Calculations on Cl1 F5 Pb2 (I4mm) with HSE06 (remark: doubtful: the cell and its end members may not have kept one structure) yield an energy of mixing from PbF3 and PbCl3 in the Fm-3m structure of -2.164 meV/atom.